Computed values

When Au substituting for Pd (next to 4 Nb and 8 Pd) in ScNbPd6 [P4/mmm] (1 in 24) is calculated with PBEsol, the substitution energy is 0.8 eV.

When Rh3Cu [I4/mmm] is calculated with PBEsol, the near-Fermi-level density of states (DOS, window half-width ≈ 0.4 eV) is 1.471 states/eV per atom.

We ran rVV10 on a 2D form of ordered Hf0.25Zr0.75Se2 [R-3m] (number of layers: 2) and found that its calculated lowest direct band-gap energy E_dir is 0.379 eV.

When Sc4RhNi2 (0001) [R-3m] (7.2 Å thick film) is calculated with r2SCAN, the surface energy γ is 1.1 J/m2.